Computed values

compound & symmetry & theory & remark & energy of mixing from CaF2 and CaH2 in the Fm-3m structure [meV/atom] \\
\hline
Ca₄H₃F₅ & P4̄3m, cubic & LDA & doubtful: it includes the strain energy of another functional's geometry & 5.038 \\
calcium hydride fluoride & F4̄3m, cubic & PBEsol+D3 & - & 9.243 \\